gaseous Mo(Me-amd), name: (N,N'-dimethylacetamidinato)molybdenum by ωB97M-V//ωB97X-D3(BJ) (remark: a ground state's spin is unsure) => Mo 5s contribution to the orbital occupied by the extra electron at the optimized anion geometry 55 %, Mo 4d contribution to the orbital occupied by the extra electron at the optimized anion geometry 15 %, N 2p contribution to the orbital occupied by the extra electron at the optimized anion geometry 6 %, excess-electron orbital weight outside the occupied free-atom shells (relaxed anion) 20 %, r.m.s. radius of the attached electron's orbital in the geometry-optimised anion 2.6 angstrom